Computed values

| compound | system | theory | remark | result |
|---|---|---|---|---|
| vitreous HfAl$_2$O$_5$ | one Ar atom | rev-vdW-DF2 on r2SCAN+rVV10 geometries | not checked against measurements; a learned potential made the glass; in some cells counted from a lower form of the glass, or the top is approximate, as no saddle converged, or one of the path's saddles is unconfirmed, so the barrier may be too low, or a lower path may be missing | median E$_a$ for diffusion (highest transition state on the easiest route through the glass vs. the most stable site, n = 5 cells) 3.71 eV |
| amorphous GeSe2 | one N2 molecule | r2SCAN+rVV10 | not checked against measurements; a learned potential made the glass; in some cells counted from a lower form of the glass, or the top is approximate, as no saddle converged | median E$_a$ for diffusion (highest transition state on the easiest route through the glass vs. the most stable site, n = 5 cells) 0.82 eV; activation energy for diffusion with ZPE correction (peak of the most favourable route through the glass, measured from the lowest-energy site, median across 5 cells) 0.82 eV |